Calculated properties

radium fluoride (RaF<sub>2</sub>) (space group P4/nmm) by HSE06 → computed band gap E<sub>g</sub> 7.9 eV